Calculated properties

At the r2SCAN+rVV10 level, Ag₂HgSiTe₃Se(001) surface (#8) shows a surface energy σ of 0.35 J m-2. According to r2SCAN, NiAs-type CoAs(202̄1) surface has a surface energy σ of 1.15 J m-2. According to r2SCAN, Sc₄C₃(100) surface (#220) has a surface energy σ of 1.89 J m-2. According to r2SCAN+rVV10, P₄O₃S₆(102) surface (#11) has a surface energy σ of 0.13 J m-2. According to r2SCAN+rVV10, ordered Ta₀.₅Nb₀.₅S₂(010) surface (#6) has a surface energy σ of 1.35 J m-2. At the r2SCAN level, the (10-12) surface of Nb2Co3Ga (P63/mmc) shows a surface energy σ of 2.54 J m-2. At the r2SCAN level, the (100) surface of Ba2Pd (Pnma) shows a surface energy σ of 0.34 J m-2. According to RPBE, In₅Bi₂Te(100) surface (#8) has a surface energy σ of 0.15 J m-2. According to r2SCAN+rVV10, Zr₂CoCuGe₂(010) surface (#26) has a surface energy σ of 2.42 J m-2. According to r2SCAN, Fe₇Ga₃(112̄) surface (#12) has a surface energy σ of 1.80 J m-2. At the r2SCAN level, the (11-21) surface of Y3CuSiS7 (P63) shows a surface energy σ of 0.76 J m-2. At the r2SCAN+rVV10 level, LiLa(CN₂)₂(001) surface (#11) shows a surface energy σ of 0.59 J m-2. According to PBEsol, the (0001) surface of Hf3Ta2Ge3 (P63/mcm) has a surface energy σ of 2.24 J m-2. At the r2SCAN level, Y₂Ni₂Ga(013) surface (#71) (ISPIN = 1) shows a surface energy σ of 1.39 J m-2. At the r2SCAN level, MoIr₂(001) surface (#63) shows a surface energy σ of 2.77 J m-2. At the r2SCAN+rVV10 level, GeTe₂(022̄1) surface (#164) shows a surface energy σ of 0.30 J m-2. According to r2SCAN, TiCo₄Ge₃(112) surface (#123) has a surface energy σ of 1.36 J m-2. According to r2SCAN, the (100) surface of TiAl2 (Cmmm) has a surface energy σ of 1.89 J m-2. At the r2SCAN+rVV10 level, columbite-type ZnV₂O₆(111) surface shows a surface energy σ of 0.91 J m-2. According to r2SCAN, Ti₂CoRh(114) surface (#123) has a surface energy σ of 2.33 J m-2. At the r2SCAN+U level, the (12-32) surface of Mg3MoO6 (R-3) (remark: perhaps lowered by a distortion) shows a surface energy σ of 1.05 J m-2. According to r2SCAN+rVV10, TlHo₃Te₂(103) surface (#71) has a surface energy σ of 0.79 J m-2. At the r2SCAN level, Lu₂Zr₂O₇ pyrochlore(331) surface shows a surface energy σ of 1.05 J m-2. According to r2SCAN, CaHf₃N₄(011̄5) surface (#166) has a surface energy σ of 1.72 J m-2. According to r2SCAN, the (110) surface of RbSnO(AsO4) (Pna21) has a surface energy σ of 0.97 J m-2. According to r2SCAN, MgAl₂GeN₄(010) surface (#31) has a surface energy σ of 1.99 J m-2. At the r2SCAN level, BaZr₅O₁₁(011) surface (#14) shows a surface energy σ of 1.10 J m-2. According to r2SCAN+rVV10, Zn₂GaBi₅(010) surface (#8) has a surface energy σ of 0.42 J m-2. At the r2SCAN level, Mg₇CdZn₁₆S₂₄(121̄) surface (#6) shows a surface energy σ of 0.54 J m-2. At the r2SCAN level, ErSi(001) surface (#62) shows a surface energy σ of 1.40 J m-2. According to r2SCAN, Mn₄N₃(001) surface (#139) has a surface energy σ of 1.12 J m-2. At the r2SCAN level, Fe₅Sn₇(211) surface (#107) shows a surface energy σ of 0.83 J m-2.